the gas-phase reaction cyclo[CH(CH3)CH2CH2CH2CH2CH2] → cyclo[C(CH3)CH2CH2CH2CH2CH2] + H was studied in rev-vdW-DF2//PBE0-D3(BJ) (remark: not checked against measurements), where its molar reaction enthalpy at 298 K equals 394.2 kJ mol⁻¹. Within PBE0-D3(BJ)//ωB97X-D3(BJ), the metathesis reaction NbCl<sub>5</sub> + SiH<sub>2</sub>I<sub>2</sub> → NbCl<sub>4</sub>I + SiH<sub>2</sub>ClI in the gas phase (remark: not checked against measurements) is found to have a ΔH of reaction at 298 K of -5.7 kJ mol⁻¹. Within PBE0-D3(BJ), the gas-phase reaction PH2(tBu) + HF → PH(tBu)F + H2 is found to have an enthalpy change of the reaction at 298 K of -5.2 kJ mol⁻¹ and a molar reaction entropy Δ_rS_m at 298 K and 1 bar of -17 J/(mol K). the metathesis reaction Pt(CH<sub>3</sub>)<sub>2</sub>(CO)<sub>2</sub> + Si<sub>2</sub>H<sub>6</sub> → PtH(CH<sub>3</sub>)(CO)<sub>2</sub> + CH<sub>3</sub>SiH<sub>2</sub>SiH<sub>3</sub> in the gas phase was studied in CCSD(T)//ωB97X-D3(BJ) (remark: not checked against measurements), where its ΔH of reaction at 298 K equals -34.3 kJ mol⁻¹. Within ωB97M-V//ωB97X-D3(BJ), SiH(CH<sub>3</sub>)<sub>3</sub> + HCOOH → SiH(CH<sub>3</sub>)<sub>2</sub>(OCHO) + CH<sub>4</sub> (gas-phase protonolysis) is found to have a ΔH of reaction at 298 K of -103.1 kJ mol⁻¹, a reaction Gibbs energy Δ<sub>r</sub>G at 100 °C and 1 bar of -95.4 kJ mol⁻¹, a reaction Gibbs energy Δ<sub>r</sub>G at 200 °C and 1 bar of -92.9 kJ mol⁻¹, a reaction Gibbs energy Δ<sub>r</sub>G at 300 °C and 1 bar of -90.4 kJ mol⁻¹ and a reaction Gibbs energy Δ<sub>r</sub>G at 400 °C and 1 bar of -87.7 kJ mol⁻¹. Within r2SCAN-D4//PBE0-D3(BJ), the gas-phase reaction ZrH4 + H2S → ZrH3(SH) + H2 (remark: not checked against measurements) is found to have an enthalpy change of the reaction at 298 K of -153.8 kJ mol⁻¹. Within optB88-vdW//PBE0-D3(BJ), the gas-phase reaction RhF6 → RhF4 + F2 (remark: not checked against measurements) is found to have a molar reaction enthalpy at 298 K of 294.8 kJ mol⁻¹. the gas-phase reaction SiBrI3 → SiBrI2 + I was studied in r2SCAN-D4//PBE0-D3(BJ), where its molar reaction enthalpy at 298 K equals 256.9 kJ mol⁻¹. the gas-phase reaction SiH2Me2 + H2O → SiHMe2(OH) + H2 was studied in PBE0-D3(BJ), where its enthalpy change of the reaction at 298 K equals -78.7 kJ mol⁻¹ and its molar reaction entropy Δ_rS_m at 298 K and 1 bar equals -16 J/(mol K). Within CCSD(T)//PBE0-D3(BJ), the gas-phase reaction Al(CH3)I2 → AlI2 + CH3 (remark: not checked against measurements) is found to have a molar reaction enthalpy at 298 K of 332.5 kJ mol⁻¹. Within ωB97M(2)//PBE0-D3(BJ), the gas-phase reaction AlH(N(CH3)2)2 → Al(N(CH3)2)2 + H (remark: not checked against measurements) is found to have a molar reaction enthalpy at 298 K of 365.5 kJ mol⁻¹. the vapor-phase conversion of HfF4 and AlCl3 into HfClF3 and AlCl2F by exchange of ligands was studied in r2SCAN-D4//ωB97X-D3(BJ) (remark: not checked against measurements), where its ΔH of reaction at 298 K equals -2.4 kJ mol⁻¹.